Computed values

VTaC2 (space group P4/mmm) | r2SCAN meta-GGA | lowest ω_opt(Γ) (< 0 if imaginary): 199.9 cm-1
CdMgSSe (space group Pmm2) | r2SCAN meta-GGA | lowest ω_opt(Γ) (< 0 if imaginary): 66.85 cm-1 | direction-averaged optical dielectric constant: 4.857 | directionally averaged long-wavelength refractive index: 2.204
Cs2BiPb3 (space group No. 166) | SevenNet-l3i5 (machine-learned potential) | lowest ω_opt(Γ) (< 0 if imaginary): -64.36 cm-1
rhombohedral gallium(III) fluoride, using the AlF3 cell parameters | DFT (PBEsol) | lowest ω_opt(Γ) (< 0 if imaginary): 168.7 cm-1 | direction-averaged optical dielectric constant: 2.381 | directionally averaged long-wavelength refractive index: 1.543 | optical anisotropy Δn (ne − no): -0.008 [observed: unstrained GaF3 (R-3c): refractive index 1.438 (at 589 nm)]
wurtzite magnesium monosulfide | PET-OMat-S (machine-learned potential) | lowest ω_opt(Γ) (< 0 if imaginary): 87.24 cm-1
Fe2CoNi (space group No. 123) | MACE-MPA-0 (machine-learned potential) | lowest ω_opt(Γ) (< 0 if imaginary): 166.9 cm-1
CsCl-type IrAl, -3% strain applied along the [111] axis | MACE-MPA-0 (machine-learned potential) | lowest ω_opt(Γ) (< 0 if imaginary): 247.6 cm-1
epsilon-titanium(II) hydride (space group No. 139), +1.6% (001) biaxial strain, out-of-plane dimension fixed | PET-OMAD-S (machine-learned potential) | lowest ω_opt(Γ) (< 0 if imaginary): 1104 cm-1